Calculated properties

Within DFT-r2SCAN, Al₅GaPd₆ (space group Immm, #71) is found to have a spectral width of the hyperbolic regime of 0.00 eV and an absorptive part ε2 of the interband dielectric function averaged from 800 to 2500 nm of 1.8.